Experiment gives AlAsO4 (P3121) a formation enthalpy of -1431.1 kJ/mol, or -2.4721 eV/atom (298.15 K). r2SCAN+rVV10 gives AlAsO4 (space group R32, #155) a formation energy from the elements of -2.1 eV per atom.